Calculated properties

Formula; Case; Functional; Remark; Shortest I-Zr bond length between adsorbate and surface [angstrom]; Shortest Ti-O bond length between adsorbate and surface [angstrom]; Shortest H···I hydrogen-bond distance (surface O-H donor) [angstrom]; Largest adsorption-induced change in I-Ti bond length [angstrom]
TiI4 adsorbed on hydroxylated monoclinic ZrO2(-111), with 4.5 bridging OH per nm²; coverage 0.75 per nm², intact; r²SCAN+rVV10; a bond of the surface opens; 3.23; 1.91; 2.37; 0.325